Compound & System & Functional & Remark & Result \\
\hline
isolated slab with 8 metal-atom layers built from bulk ferroelectric Pca21 ZrO$_2$ in the (011) orientation & polar axis c, with 1 × (O added as a peroxide) on each face per 38 Å² cell, faces named by its polarization as cut & r²SCAN+rVV10 & not checked against measurements; the film left that phase as it relaxed, and what it became depends on the search & average net cation charge from Bader analysis in cation layer 1, counted from the face with positive bound charge 2.62 e; average net cation charge from Bader analysis in cation layer 2, counted from the face with positive bound charge 2.66 e; average net cation charge from Bader analysis in cation layer 3, counted from the face with positive bound charge 2.66 e; average net cation charge from Bader analysis in cation layer 4, counted from the face with positive bound charge 2.67 e; average net cation charge from Bader analysis in cation layer 5, counted from the face with positive bound charge 2.67 e; average net cation charge from Bader analysis in cation layer 6, counted from the face with positive bound charge 2.66 e \\
a-InGaZnO$_4$ obtained at a quenching rate of 270 K ps⁻¹ & O atom (bonded to 2 In and 1 Ga; 2.99 Å from the defect) at an O vacancy holding one H (charge +1; as H on metal; the missing O was bonded to 2 In and 1 Zn; nearest metals Zn at 1.9 Å, In at 2.1 Å, In at 2.3 Å, Ga at 3.2 Å and Ga at 3.3 Å) & LAK on r²SCAN geometries & such values missed their lab check; a learned potential made the glass & ¹⁷O quadrupolar coupling constant C_Q 4.91 MHz \\
amorphous HfO$_2$ with 15.1 HCl nm⁻² adsorbed on the clean surface & 1.20 nm² surface cell & r²SCAN+rVV10 & a rebuilt layer, which a real surface needn't reach; one patch of a glass that a learned potential made & mean Bader charge before modification of surface Hf bonded to 1 Cl of the added atoms 2.66 e; mean Bader charge of surface Hf bonded to 1 added Cl, after modification 2.70 e; initial mean bond distance to back-bonded O neighbours, intact bonds, for surface Hf that takes up 1 added Cl 2.073 angstrom; mean d(Hf–O) of intact back bonds, post-modification, surface Hf with 1 added Cl 2.104 angstrom \\
polar Pca2₁ ZrO$_2$ containing Sr on 3.12% of cation sites together with compensating O-site vacancies on 1.56% of O sites & (001) film with ε$_{xx}$ = ε$_{yy}$ = 0% in the film plane, one Zr$_{31}$SrO$_{63}$ SQS supercell, all polar units switched together via the tetragonal phase & HSE06 on r²SCAN+rVV10 geometries & not checked against measurements & ΔE$_{sw}$ (switching barrier) 35.5 meV per formula unit \\
amorphous In-Ga-Zn-O (In:Ga:Zn = 3:1:1) & Ga atom (bonded to 4 O at 1.80 to 1.90 Å), defect-free, melt-quenched sample 3 & r²SCAN with semicore states & such values missed their lab check; a learned potential made the glass & C_Q(⁷¹Ga) -17.0 MHz \\
compacted SiO$_2$ glass & reaction Si-O + H2O → Si-OH + H-O of one molecule with one Si-O bond, unreacted molecule beside one Si–O bond (1.62 Å, chosen for a low saddle-point energy), Si under attack 4-fold coordinated by O, leaving O 2-fold by Si at 138° to the bond & r²SCAN+rVV10 & the glass is a bond-switching model & separation between the Si under attack and the departing O 1.70 angstrom; Si–O distance (attacked atom to the molecule's O) 1.84 angstrom; O(molecule)–H(transferred) distance 0.99 angstrom; distance d(O–H) between the leaving and transferred atoms 2.43 angstrom \\
amorphous Al2O3 between W(110) electrodes & O atom (bonded to 4 Al at 1.87 to 2.05 Å; 3.7 Å into the amorphous Al2O3 from the electrode's outer plane) in a stack & r2SCAN & one small model of the interface; the stack has a lower, rebuilt form & net atomic charge of O from Bader analysis of the ground state -1.73 e; number of extra electrons on the core-ionised atom in bands within approximately 1 eV of the Fermi level 0.00 \\
reaction SrH$_2$(g) → SrH(g) + H(g) & - & ωB97M-V//ωB97X-D3(BJ) & not checked against measurements & dissociation energy at 0 K 2.52 eV \\